{"compound": "amorphous In-Ga-Zn oxide (In:Ga:Zn = 3:1:2)", "system": "O atom (neighbours Ga at 1.94 Å (which has 4 O), In at 2.22 Å (5 O), In at 2.22 Å (5 O), In at 2.30 Å (6 O); 1.67 Å from the defect) at an O vacancy (charge +2; the missing O was bonded to 2 In, 1 Ga and 1 Zn; nearest metals In at 2.0 Å, Ga at 2.1 Å, In at 2.6 Å, Zn at 2.8 Å and Zn at 3.2 Å)", "method": "DFT (r2SCAN)", "remark": "not checked against measurements; a learned potential made the glass; includes a lasting rearrangement of the glass; without the cell's charged background, about 0.2 eV higher per unit of positive charge; with the core hole its sign may differ", "initial-state O 1s binding-energy shift (relative to its element's mean in the defect-free film) [eV]": 0.86, "initial-state O 1s binding-energy shift (relative to the same atom without the defect) [eV]": 1.21}
{"compound": "the gas-phase reaction Mo(CO)5 + Si(OH)(NH2)3 → MoH(OSi(NH2)3)(CO)5", "system": "second reactant: a molecular model of a silanol on nitride; surface modeled: silicon nitride", "method": "r²SCAN-D4//ωB97X-D3(BJ)", "remark": "not checked against measurements; the path may end in a higher isomer of the product", "reaction enthalpy at 298 K [kJ/mol]": 3.0}
{"compound": "hexagonal tantalum diboride (TaB2)", "space_group": "P6/mmm, No. 191", "system": "Ag on the Ta site", "method": "optB86b-vdW on r²SCAN geometries", "remark": "not checked against measurements", "solution energy (against bulk Ag and bulk Ta) [eV]": 3.90}
{"compound": "one extra Ag atom in organosilicate glass (SiCOH) with a 1:1 methyl:Si ratio", "system": "charge q = 0, average of all cells", "method": "DFT (r2SCAN)", "remark": "the glass is a bond-switching model", "Bader charge of Ag (at the start of migration) [e]": 0.09, "net spin moment (at the start of migration) [μB]": 1, "distance from Ag to its nearest atom (at the start of migration) [Å]": 2.59, "strain energy of the glass (at the start of migration) [eV]": 0.02}
{"compound": "wurtzite gallium(III) nitride", "space_group": "P6_3mc, No. 186", "system": "Ge–As defect pair (Ge_Ga–As_N), charge state +1", "method": "DFT (r2SCAN)", "remark": "such values missed their lab check", "initial-state N 1s binding-energy shift from the perfect crystal (mean over 3 atoms 2.4 Å from the defect's centre) [eV]": 0.94}
{"compound": "reaction CH3* → CH2* + H* on Ru/Si-terminated CsCl-type RuSi(110) precovered with 8.2 CH3 per nm²", "system": "slab cell with a surface area of 0.97 nm²", "method": "harmonic transition-state theory on RPBE//rev-vdW-DF2", "remark": "the surface itself rearranges; the layer rearranges into a higher form than its reference, and a lower one may exist", "log10 of the forward rate constant in s⁻¹ (200 °C)": 9.3, "log10 of the forward rate constant in s⁻¹ (300 °C)": 9.9, "log10 of the forward rate constant in s⁻¹ (400 °C)": 10.3, "log10 of the backward rate constant in s⁻¹ (300 °C, per site at unit coverages)": 9.1}
{"compound": "amorphous In-Zn-O with In:Zn = 1:2", "system": "O atom (bonded to 4 Zn; 3.10 Å from the defect) at an O vacancy holding one H (charge +1; as H on metal; the missing O was bonded to 4 Zn; nearest metals Zn at 1.9 Å, Zn at 1.9 Å, Zn at 2.0 Å, Zn at 2.5 Å and Zn at 3.5 Å)", "method": "DFT (r2SCAN)", "remark": "not checked against measurements; a learned potential made the glass; without the cell's charged background, about 0.2 eV higher per unit of positive charge; with the core hole its sign may differ", "initial-state O 1s binding-energy shift (relative to its element's mean in the defect-free film) [eV]": 0.73, "initial-state O 1s binding-energy shift (relative to the same atom without the defect) [eV]": 0.15}
{"compound": "TiN(111), with a full layer of NH in the places of the next N", "system": "N atom (in C8H24N4Ta; bonded to 2 C and Ta; accepting an H bond from N; one of 4 alike) of the adsorbed product of the step N-H* + Ta(NMe2)5 → N-Ta(NMe2)4* + HNMe2, coverage 1.08 per nm²", "method": "PBEsol ΔSCF on r²SCAN+rVV10 geometries", "remark": "its lab check passed, but had no case like this; an idealized termination; the product may have lower forms; the hole is probably overscreened in this small cell", "core-level N 1s binding energy (from the Fermi level, calibrated to one measured line) [eV]": 398.45, "core-level N 1s binding-energy shift (relative to the substrate's own line) [eV]": 1.02}
{"compound": "chd(ads) → cyclo[CH2CHCHCHCHCH](ads) + H(ads) on PF3-precovered Ru(0001) (2.9 PF3 per nm²)", "system": "1.02 nm² cell, chd: 1,3-cyclohexadiene", "method": "r²SCAN+rVV10//rev-vdW-DF2", "remark": "the same calculation in rev-vdW-DF2 missed its lab check on clean surfaces' barriers; any barrier to entering the layer is left out", "energy of the transition state relative to the gas-phase reactant [eV]": -2.76}
{"compound": "amorphous Ga-Zn-O with Ga:Zn = 5:1", "system": "O atom (bonded to 3 Ga at 1.85 to 2.06 Å) (the lower in coupling of 2 such), no defects, quench #6", "method": "LAK on r²SCAN geometries", "remark": "such values missed their lab check; a learned potential made the glass", "quadrupole coupling C_Q of ¹⁷O [MHz]": 4.28}
{"compound": "polar o-HfO2 with 6.25% of the cations replaced by La and 1.56% of the O sites left vacant as compensation", "system": "Hf30La2O63 SQS (one configuration), (111) film strained biaxially by +3%, collective polarization reversal, o-t-o path", "method": "DFT (PBEsol)", "remark": "not checked against measurements; the tetragonal structure is no minimum here, so the path may pass by others", "energy of the reversed state relative to the start, with the dopants left in place [meV per formula unit]": 29.9, "spontaneous polarization (half the charge switched along c) [μC/cm²]": 37.0}
{"compound": "Ru2Al3", "space_group": "I4/mmm", "system": "W on Al's site, the lowest of the inequivalent sites, rich limits set by the pure elements or spontaneous vacancies, ignoring other compounds", "method": "optB86b-vdW on r²SCAN geometries", "remark": "not checked against measurements", "solution energy (Ru-rich, W from bulk W) [eV]": -0.16, "solution energy (Al-rich, W from bulk W) [eV]": 0.96}